Computed values

With r2SCAN meta-GGA, we obtain for As1 Au2 Cs3 K1 P1 in Pm a minimum first-shell distance around Au of 2.389 Å and a maximum distance from Au to its first-shell neighbors of 2.510 Å.

With r2SCAN meta-GGA, we obtain for Ag1 Au2 I1 Se3 Te1 in Cm a minimum first-shell distance around Au of 2.461 Å and a maximum distance from Au to its first-shell neighbors of 3.360 Å.

Calculations on silver tetrachloroaurate in C2/c with r2SCAN+D3(BJ) yield a minimum first-shell distance around Au of 2.306 Å and a maximum distance from Au to its first-shell neighbors of 2.310 Å.